Computed values

compound & symmetry & method & remark & result \\
\hline
orthorhombic lithium hexafluorovanadate(III) & - & r2SCAN+U & - & density 3.07 g/cm³; energy above competing phases -1 meV/atom \\
NaPb6Sn & Fm-3m & r2SCAN+rVV10 & - & net magnetic moment 0.00 μB per atom \\
Ca4NiBN4 & P4/mmm & DFT-r2SCAN & the magnetic order is undecided & net magnetic moment 0.10 μB per atom \\
RbB2F7 & P1 & r2SCAN+rVV10 & - & static dielectric constant 3.9 \\